Simulation summary

crystal & space group & method & remark & energy of mixing from In4Sb3As and Al4Sb3As in the P-43m structure [meV/atom] \\
\hline
AlIn$_3$Sb$_3$As & R3m & revPBE+D3(BJ) & doubtful: it includes the strain energy of another functional's geometry & 6.222 \\